DFT results

crystal; symmetry; system; method; vacuum work function [eV]
monoclinic CoNiCu4(010) slab; Cm, monoclinic; 3.7-Å-thick slab; LDA; 4.58